Computed values

HSE06 hybrid DFT gives substitutional N on an O site with added H near the amorphous Al2O3/amorphous InGaZn4O7 interface (z = 6.4 Å into amorphous InGaZn4O7, with z = 0 at interface 1) (remark: one site in one model; includes a wider rearrangement of the stack; not checked against measurements) an E_b (positive if bound) vs. interstitial H 6.9 Å into amorphous InGaZn4O7, E_F at the valence band maximum of amorphous InGaZn4O7 of -0.55 eV and an E_B, positive when bound, relative to interstitial H 6.9 Å deep in amorphous InGaZn4O7, E_F = E_CBM of amorphous InGaZn4O7 of 0.26 eV.